DFT results

Mg₃Sc (space group P6₃/mmc)
functional: PET-MAD-S 1.6 (machine-learned potential)
cell volume per atom: 23 Å3/atom

Ca3MgTe8 (space group R-3)
functional: SevenNet-0 (machine-learned potential)
cell volume per atom: 35 Å3/atom